Simulation summary

Formula  Case  Method  Remark  Result
amorphous GaZnO_x (Ga/Zn = 5/1)  O atom (of a hydroxyl; neighbours Ga at 1.92 Å (which has 4 O), Ga at 1.95 Å (5 O); H at 0.993 Å; 0.99 Å from the defect) at interstitial H (charge +1; as a hydroxyl; nearest metals Ga at 2.3 Å, Ga at 2.4 Å, Ga at 2.7 Å, Ga at 2.9 Å and Ga at 3.0 Å)  r²SCAN with half a core hole  such values missed their lab check; a learned potential made the glass  O K-edge absorption onset shift relative to the same atom without the defect 1.68 eV; ΔE_centroid (O K-edge XAS, relative to the same atom without the defect) 1.38 eV
amorphous indium gallium zinc oxide with an atomic ratio of In:Ga:Zn = 2:1:2  O atom (neighbours Ga at 1.91 Å (which has 4 O), Zn at 2.02 Å (4 O), Zn at 2.15 Å (4 O), In at 2.18 Å (5 O); 2.38 Å from the defect) at an O vacancy (charge +2; the missing O was bonded to 1 In, 1 Ga and 2 Zn; nearest metals Ga at 2.1 Å, Zn at 2.4 Å, In at 2.6 Å, Zn at 2.8 Å and In at 3.1 Å)  LAK with a full core hole on r²SCAN geometries  such values missed their lab check; a learned potential made the glass; includes a lasting rearrangement of the glass  O K-edge absorption onset shift relative to the same atom without the defect 0.32 eV; ΔE_centroid (O K-edge XAS, relative to the same atom without the defect) -0.15 eV
amorphous indium gallium zinc oxide with an atomic ratio of In:Ga:Zn = 3:1:1  O atom (neighbours Zn at 1.91 Å (which has 4 O), Zn at 1.97 Å (3 O), In at 2.04 Å (4 O); 2.39 Å from the defect) at an O vacancy (charge 0; the missing O was bonded to 2 In and 2 Zn; nearest metals Zn at 1.6 Å, Zn at 1.8 Å, In at 1.8 Å, In at 2.5 Å and Zn at 3.7 Å)  LAK with a full core hole on r²SCAN geometries  such values missed their lab check; a learned potential made the glass  O K-edge absorption onset shift relative to the same atom without the defect -0.36 eV; ΔE_centroid (O K-edge XAS, relative to the same atom without the defect) 0.10 eV
amorphous indium gallium zinc oxide with an atomic ratio of In:Ga:Zn = 2:1:3  O atom (neighbours Zn at 1.87 Å (which has 3 O), In at 2.17 Å (6 O), In at 2.20 Å (5 O), In at 2.25 Å (5 O); 2.56 Å from the defect) at an O vacancy (charge +2; the missing O was bonded to 2 In, 1 Ga and 1 Zn; nearest metals In at 2.4 Å, In at 2.5 Å, Zn at 2.6 Å, Ga at 2.8 Å and Zn at 2.9 Å)  LAK with a full core hole on r²SCAN geometries  such values missed their lab check; a learned potential made the glass  O K-edge absorption onset shift relative to the same atom without the defect 0.09 eV; ΔE_centroid (O K-edge XAS, relative to the same atom without the defect) -0.30 eV
amorphous InGaO_x (In/Ga = 1/5)  O atom (neighbours Ga at 1.84 Å (which has 4 O), Ga at 1.93 Å (6 O), Ga at 1.93 Å (5 O); 3.26 Å from the defect) at an O vacancy (charge 0; the missing O was bonded to 1 In and 3 Ga; nearest metals Ga at 1.3 Å, In at 2.2 Å, Ga at 2.4 Å, Ga at 3.0 Å and In at 3.5 Å)  LAK with a full core hole on r²SCAN geometries  such values missed their lab check; a learned potential made the glass  O K-edge absorption onset shift relative to the same atom without the defect -0.31 eV; ΔE_centroid (O K-edge XAS, relative to the same atom without the defect) 0.45 eV
amorphous indium gallium zinc oxide with an atomic ratio of In:Ga:Zn = 1:1:2  O atom (of a hydroxyl; neighbours Zn at 1.97 Å (which has 4 O), Zn at 2.00 Å (4 O), Zn at 2.38 Å (4 O); H at 0.982 Å; 0.98 Å from the defect) at interstitial H (charge +1; as a hydroxyl; nearest metals Zn at 2.3 Å, Zn at 2.4 Å, Ga at 2.8 Å, Zn at 3.1 Å and Ga at 3.2 Å)  r²SCAN with a full core hole  such values missed their lab check; a learned potential made the glass  O K-edge absorption onset shift relative to the same atom without the defect 1.61 eV; ΔE_centroid (O K-edge XAS, relative to the same atom without the defect) 0.70 eV
amorphous InZnO_x (In/Zn = 1/3)  O atom (of those within 4 Å) whose 1s level changes most at an O vacancy (charge +2)  r²SCAN with a full core hole  such values missed their lab check; a learned potential made the glass; some sites include a lasting rearrangement of the glass  avg. O K-edge XAS ΔE_onset (8 sites bonded to 2 In + 2 Zn, ref. same atom without defect) -0.14 eV; avg. O K-edge XAS ΔE_onset (14 sites bonded to 1 In + 3 Zn, ref. same atom without defect) 0.07 eV; O K-edge XAS onset shift versus the same atom in the defect-free cell, averaged over 8 sites with 4 Zn neighbours -0.29 eV; O K-edge absorption centroid shift relative to the same atom without the defect, averaged over 34 sites -0.06 eV; ΔE_centroid (O K-edge XAS, same atom with defect minus without, min over 34 sites) -1.03 eV; defect-induced shift of the O K-edge XAS centroid for the same atom (highest of 34 sites) 0.58 eV
amorphous indium gallium zinc oxide with an atomic ratio of In:Ga:Zn = 4:2:3  O atom (neighbours In at 2.10 Å (which has 5 O), In at 2.15 Å (5 O), In at 2.21 Å (5 O), In at 2.52 Å (6 O); 2.56 Å from the defect) at an O vacancy (charge 0; the missing O was bonded to 3 In; nearest metals In at 1.5 Å, In at 2.1 Å, In at 2.5 Å, Zn at 2.8 Å and Zn at 3.3 Å)  LAK with a full core hole on r²SCAN geometries  such values missed their lab check; a learned potential made the glass  O K-edge absorption onset shift relative to the same atom without the defect -0.63 eV; ΔE_centroid (O K-edge XAS, relative to the same atom without the defect) 0.02 eV